Simulation summary

crystal & space group & system & functional & V/N [Å^3/atom] \\
\hline
ScGaO$_{3}$ & P6$_{3}$/mmc, no. 194 & +1% axial strain in the [0001] direction & MACE-MPA-0 (machine-learned potential) & 11.4 \\